{"formula": "a-GaZnO (Ga:Zn = 1:1)", "case": "Zn atom (with a share of the trapped electrons; neighbours O at 1.94 and 1.98 Å; nearest metal Zn at 2.58 Å; 2.56 Å from the defect) at an O vacancy holding one H (charge -1; as H on metal; the missing O was bonded to 1 Ga and 3 Zn; nearest metals Ga at 1.8 Å, Zn at 2.6 Å, Zn at 2.6 Å, Zn at 2.7 Å and Ga at 2.8 Å)", "xc": "HSE06 on r²SCAN geometries", "remark": "such values missed their lab check; a learned potential made the glass; metals trap two of the electrons; includes a lasting rearrangement of the glass", "⁶⁷Zn C_Q [MHz]": 42.2, "asymmetry parameter η of the electric field gradient tensor": 0.56}